formula; symmetry; method; result
PdAg2Au6; C2/m, no. 12; DFT (r2SCAN); "ε″ (interband, 3 eV) 7.8; ε″ (interband, 5 eV) 5.1"
SrMg8Ag4; I4/mmm; DFT (r2SCAN); "ε″ (interband, 3 eV) 5.9; ε″ (interband, 5 eV) 2.1"
InTe; Fm-3m, no. 225; r²SCAN+rVV10; "ε″ (interband, 3 eV) 15; ε″ (interband, 5 eV) 7.0"
Cu2Al; Cmcm, no. 63; DFT (r2SCAN); "ε″ (interband, 0.5 eV) 30; ε″ (interband, 0.75 eV) 27; ε″ (interband, 1 eV) 37; ε″ (interband, 1.25 eV) 17; ε″ (interband, 1.5 eV) 9.3; ε″ (interband, 2 eV) 7.4"
Ti2FeIrSb2; R3m, no. 160; DFT (r2SCAN); "ε″ (interband, 0.5 eV) 10; ε″ (interband, 0.75 eV) 6.0; ε″ (interband, 1 eV) 4.7; ε″ (interband, 1.25 eV) 7.9; ε″ (interband, 1.5 eV) 11; ε″ (interband, 2 eV) 13"
PrPd3S4; Pm-3n, no. 223; DFT (r2SCAN); "ε″ (interband, 3 eV) 9.1; ε″ (interband, 5 eV) 8.5"
Ti4CuAlC2; P-6m2, no. 187; DFT (r2SCAN); "ε″ (interband, 0.5 eV) 51; ε″ (interband, 0.75 eV) 39; ε″ (interband, 1 eV) 31; ε″ (interband, 1.25 eV) 24; ε″ (interband, 1.5 eV) 18; ε″ (interband, 2 eV) 13"
Cu15Zn4Ge; P4/mmm, no. 123; DFT (r2SCAN); "ε″ (interband, 0.5 eV) 78; ε″ (interband, 0.75 eV) 27; ε″ (interband, 1 eV) 14; ε″ (interband, 1.25 eV) 9.8; ε″ (interband, 1.5 eV) 6.4; ε″ (interband, 2 eV) 5.7"
Sr3Au4P2; C2/m, no. 12; DFT (r2SCAN); "ε″ (interband, 0.5 eV) 4.9; ε″ (interband, 0.75 eV) 3.4; ε″ (interband, 1 eV) 3.0; ε″ (interband, 1.25 eV) 3.6; ε″ (interband, 1.5 eV) 4.9; ε″ (interband, 2 eV) 15"
AgRh2S4; Fd-3m, no. 227; DFT (r2SCAN); "ε″ (interband, 3 eV) 15; ε″ (interband, 5 eV) 6.9"
V5AlC2; Immm, no. 71; DFT (r2SCAN); "ε″ (interband, 3 eV) 16; ε″ (interband, 5 eV) 10"
YMgNi; C2/m, no. 12; DFT (r2SCAN); "ε″ (interband, 0.5 eV) 73; ε″ (interband, 0.75 eV) 47; ε″ (interband, 1 eV) 35; ε″ (interband, 1.25 eV) 29; ε″ (interband, 1.5 eV) 23; ε″ (interband, 2 eV) 14"
Sr6RhIr; C2/m, no. 12; r²SCAN+rVV10; "ε″ (interband, 3 eV) 6.0; ε″ (interband, 5 eV) 2.2"
ScZrCoZn; F-43m, no. 216; DFT (r2SCAN); "ε″ (interband, 0.5 eV) 34; ε″ (interband, 0.75 eV) 43; ε″ (interband, 1 eV) 27; ε″ (interband, 1.25 eV) 18; ε″ (interband, 1.5 eV) 17; ε″ (interband, 2 eV) 17"
IrInGe; P4/nmm, no. 129; DFT (r2SCAN); "ε″ (interband, 3 eV) 12; ε″ (interband, 5 eV) 7.4"
Ta2Ir2In; P4/mbm; DFT (r2SCAN); "ε″ (interband, 0.5 eV) 54; ε″ (interband, 0.75 eV) 34; ε″ (interband, 1 eV) 23; ε″ (interband, 1.25 eV) 30; ε″ (interband, 1.5 eV) 29; ε″ (interband, 2 eV) 27"
Ca2Pt2ZnAl; Ibam, no. 72; DFT (r2SCAN); "ε″ (interband, 0.5 eV) 44; ε″ (interband, 0.75 eV) 37; ε″ (interband, 1 eV) 23; ε″ (interband, 1.25 eV) 23; ε″ (interband, 1.5 eV) 24; ε″ (interband, 2 eV) 19"
Y3Pd2In4; P-6; DFT (r2SCAN); "ε″ (interband, 3 eV) 15; ε″ (interband, 5 eV) 6.9"
Sr3Ni2Ga3; Cmcm, no. 63; DFT (r2SCAN); "ε″ (interband, 0.5 eV) 96; ε″ (interband, 0.75 eV) 48; ε″ (interband, 1 eV) 30; ε″ (interband, 1.25 eV) 19; ε″ (interband, 1.5 eV) 16; ε″ (interband, 2 eV) 12"
Sc6BiSb5; C2/m; r²SCAN+rVV10; "ε″ (interband, 0.5 eV) 4.8; ε″ (interband, 0.75 eV) 4.6; ε″ (interband, 1 eV) 14; ε″ (interband, 1.25 eV) 17; ε″ (interband, 1.5 eV) 17; ε″ (interband, 2 eV) 16"
TiTaCo2; Fm-3m, no. 225; DFT (r2SCAN); "ε″ (interband, 3 eV) 23; ε″ (interband, 5 eV) 13"
A15 Zr3Au; -; DFT (r2SCAN); "ε″ (interband, 3 eV) 11; ε″ (interband, 5 eV) 7.3"
ordered Hf0.25Zr0.75Pd3; P4/mmm, no. 123; DFT (r2SCAN); "ε″ (interband, 3 eV) 20; ε″ (interband, 5 eV) 8.1"
YAu3Al2; Cmmm, no. 65; DFT (r2SCAN); "ε″ (interband, 3 eV) 14; ε″ (interband, 5 eV) 6.9"